First-principles data

Formula & Case & Theory & Remark & Result \\
\hline
H/Si(001)-(2×1) with rebonded SB-type steps & reaction H* + H* → H2(g) (recombinative desorption) at the two atoms of the upper terrace's last dimer (Si-H and Si-H), 4.73 nm² supercell & rev-vdW-DF2//r²SCAN+rVV10 & r2SCAN+rVV10 missed its lab check on barriers; a bare dimer is flat rather than buckled in some state & activation energy E$_{a}$ 2.42 eV; reverse activation energy from the adsorbed products 0.59 eV \\
α-cristobalite SiO$_{2}$(101) slab terminated by 4.9 single Si–OH groups per nm² of surface & etch step (*O)SiF3 + CH2F2(g) → *OCH2F + SiF4(g) (CH2F2 breaking the last Si-O back bond; once the site has reacted with 2 HF), cell area 1.63 nm² & RPBE//r²SCAN+rVV10 & r2SCAN+rVV10 missed its lab check on barriers & barrier height ΔE‡ above the adsorbed pre-reaction complex 3.32 eV; transition-state energy relative to the separated reactants 3.35 eV; reverse activation energy relative to the adsorbed products 3.27 eV \\
amorphous Si$_{3}$N$_{4}$ with 4.3×10¹⁴ cm⁻² NH$_{2}$ and 4.3×10¹⁴ cm⁻² NH & reaction ZrCp(NMe2)3 → ZrC11H23N3* (in which the surface's N-Si bond parts; ZrCp(NMe2)3 = (cyclopentadienyl)tris(dimethylamido)zirconium), surface cell area 1.16 nm² & optB88-vdW//r²SCAN+rVV10 & r2SCAN+rVV10 missed its lab check on barriers; its edge-sharing tetrahedra may be unusually reactive; one patch of a glass that a learned potential made; the slab has a lower form & barrier height measured from the adsorbed state 1.65 eV; transition-state energy relative to the separated reactants 0.35 eV \\
otherwise H-covered Si0.5Ge0.5(001)-2×1, strained to the lattice of Si (−2.0%) & reaction Cl* + H* → HCl(g) (recombinative desorption) at neighbouring atoms of two dimers in one row (Ge-Cl and Ge-H), 2.36 nm² cell & r²SCAN+rVV10 & this method missed its lab check on barriers; a state with two lone dangling bonds may have a lower, spin-polarized form; no saddle was found; one random arrangement of the alloy & activation energy E$_{a}$ 2.44 eV; overall energy barrier including desorption (largest rise from any state to a later one) 2.44 eV \\
amorphous Al$_{2}$O$_{3}$ with 7.2 OH/nm² & reaction EtI → I* + C2H5* (EtI = iodoethane), surface cell area 1.11 nm² & ωB97M-V//r²SCAN+rVV10 & r2SCAN+rVV10 missed its lab check on barriers; one patch of a glass that a learned potential made; other bonds change too; the slab has a lower form & barrier height measured from the adsorbed state 1.54 eV; transition-state energy relative to the separated reactants 0.83 eV \\